* Bi4S3Te3 [R3m], +1% uniaxial strain along [1-100]: PBE+D3(BJ) volume 29 Å³ per atom
* simple cubic antimony: DFT (PBEsol) (remark: doubtful) density of states within about 0.2 eV of the Fermi level 0.496 states/eV per atom